Computed values

orthorhombic Hf0.5Zr0.5O2(100) slab supported on non-crystalline SiO2, interstitial H (charge -1; 0.4 Å into the amorphous SiO2 from the interface; nearest its centre are H at 0.0 Å, Si at 1.6 Å and Zr at 2.1 Å) in a stack by PBEsol on HSE06 geometries (remark: atoms' shifts narrowly missed their lab check; one small model of the interface; the alloy is an ordered stand-in) => defect-induced initial-state Si 2p binding-energy shift for one atom 3.6 Å from the defect center (higher-valued of 2 site types at that distance) -0.26 eV, average initial-state O 1s BE shift due to the defect for 2 atoms 3.7 Å from its center -0.20 eV, initial-state O 1s binding energy shift due to the defect, for a single atom 3.8 Å from the defect centre -0.22 eV
O3 on unpassivated Cu2O(111), not dissociated, surface concentration 0.81E14 cm-2 by r2SCAN+rVV10 (remark: the gap nearly closes, so it's sensitive to the cell and method; distant slab atoms move, so it may depend on the cell's size; the surface is metastable, as it has a lower form) => adsorption energy, defined as E(adsorbate/surface) − E(surface) − E(free adsorbate) -2.68 eV
monoclinic (P21/c) ZrO2 with Lu on 3.12% of the cation sites and Ta on 3.12% of the cation sites, stress-free, one quasi-random Zr30LuTaO64 cell by LDA => mean static relative permittivity at constant strain 19.6, smallest principal component of the clamped static dielectric tensor 15.9, middle principal static relative permittivity at fixed strain 20.4, highest principal static relative permittivity at constant strain 22.4
amorphous Ga-Zn oxide (Ga:Zn = 2:1), Ga atom (bonded to 4 O; 3.53 Å from the defect) at an O vacancy holding one H (charge +1; as H on metal; the missing O was bonded to 3 Ga; nearest metals Ga at 1.8 Å, Ga at 2.0 Å, Ga at 2.3 Å, Zn at 3.2 Å and Ga at 3.3 Å) by r2SCAN (remark: such values missed their lab check; a learned potential made the glass) => ⁷¹Ga quadrupole coupling constant (C_Q) 22.9 MHz, η (EFG) 0.83
amorphous InGaZnO4 of low density (4.75 g/cm³), O atom (bonded to 1 In, 1 Ga and 1 Zn; to 2 In, 1 Ga and 1 Zn without the defect; 3.52 Å from the defect) at interstitial H (charge -1; as a hydroxyl; nearest metals Ga at 2.3 Å, In at 2.6 Å, Zn at 3.0 Å, Ga at 3.1 Å and In at 3.1 Å) by LAK on r2SCAN geometries (remark: such values missed their lab check; a learned potential made the glass; metals trap two of the electrons, and in HSE06 such forms are almost never as stable as charge +1) => ¹⁷O NMR quadrupolar coupling parameter C_Q 4.57 MHz
SiF3CH3 adsorbed on Si-terminated NiSi2(111) by rev-vdW-DF2 (remark: this method missed its lab check on binding energies) => ΔG_ads (harmonic approximation, 200 °C, 10 Pa) 0.86 eV, ΔG_ads (harmonic approximation, 300 °C, 10 Pa) 1.09 eV, ΔG_ads (harmonic approximation, 400 °C, 10 Pa) 1.30 eV
amorphous In-Ga-Zn-O (In:Ga:Zn = 2:1:3), O atom (bonded to 3 In and 1 Zn; 2.76 Å from the defect) at an O vacancy (charge 0; the missing O was bonded to 2 In and 1 Zn; nearest metals Zn at 1.7 Å, In at 1.9 Å, In at 2.1 Å, In at 3.3 Å and Zn at 3.5 Å) by r2SCAN (remark: not checked against measurements; a learned potential made the glass; it may ionize in a larger cell; with the core hole its sign may differ) => initial-state ΔBE(O 1s) vs. the O mean in the defect-free film 0.00 eV, change in the atom's initial-state O 1s binding energy on introducing the defect 0.19 eV
surface reaction CH4_ads → CH3_ads + H_ads on single-crystal Ir(211) by optB88-vdW//rev-vdW-DF2 (remark: the same calculation in rev-vdW-DF2 missed its lab check) => E_a from the adsorbed reactant 0.30 eV, apparent activation energy relative to the gas-phase reactant 0.08 eV
an In vacancy with added 2 H near the interface of amorphous Al2O3 on amorphous In3GaZn2O8, 2.3 Å into the amorphous In3GaZn2O8 from interface 1 by HSE06 (remark: one site in one model; not checked against measurements) => passivation energy gain relative to 2 free H atoms (positive = bound), for charge 0 both with and without the added atoms 8.28 eV
Zr2PdH2 (I4/mmm), r2SCAN structure by HSE06 => a-axis ρ₀λ figure of merit in the constant-mean-free-path approximation 9.30 ×10⁻¹⁶ Ω m², resistivity–mean free path product for transport along c, constant-λ approximation 9.78 ×10⁻¹⁶ Ω m², ρλ product (constant mean free path, from the direction-averaged conductivity) 9.46 ×10⁻¹⁶ Ω m²
baddeleyite (zirconia), oxygen interstitial (O_i), charge +1, spin 1/2, about C1 symmetry, nucleus: Zr with 7 O at 2.07 to 2.27 Å, 3.25 Å from the atom with the most spin by HSE06 (remark: this charge is never the stable one; the isotropic part lacks core polarization) => ⁹¹Zr dipolar hyperfine term T (A∥ = a_iso + 2T) -0.34 MHz
gaseous Se(SiMe3)Cl, name: chloro(trimethylsilyl)selenium by binary-encounter-Bethe (BEB) theory on Hartree-Fock orbitals with an ωB97M-V threshold (remark: not checked against measurements) => total electron impact ionisation cross-section at 10 eV 0.348 Å², total electron impact ionisation cross-section at 12 eV 1.04 Å², total electron impact ionisation cross-section at 15 eV 2.92 Å², total electron impact ionisation cross-section at 20 eV 7.47 Å², total electron impact ionisation cross-section at 30 eV 13.6 Å², total electron impact ionisation cross-section at 50 eV 18.3 Å²